Formula; Space group; Method; Result
Sc5Rh4Sn; P4/mmm, tetragonal; r2SCAN meta-GGA; "Sn 5p orbital occupancy per atom 3.0; normalized first moment of the occupied Sn 5p projected density of states about EF -3.09 eV"
Mg2IrPt; P4/mmm, tetragonal; r2SCAN meta-GGA; "CIELAB lightness L* 85; color coordinate a* -2; colour coordinate b* 8; CIELAB chroma C* 8"
YRu2GeSi; I4mm; r2SCAN meta-GGA; "interband imaginary permittivity ε″ at 0.5 eV 33; interband imaginary permittivity ε″ at 0.75 eV 33; interband imaginary permittivity ε″ at 1 eV 18; interband imaginary permittivity ε″ at 1.25 eV 14; interband imaginary permittivity ε″ at 1.5 eV 9.8; interband imaginary permittivity ε″ at 2 eV 16"
CaIn2Te4; I4/m, tetragonal; r2SCAN+rVV10; "In quadrupolar coupling magnitude 39.4 MHz; In NQR frequency ν_NQR (highest line) 6.56 MHz; EFG tensor eigenvalue Vzz for Te -33.8 ×10²¹ V/m²; EFG asymmetry (Te) 0.27"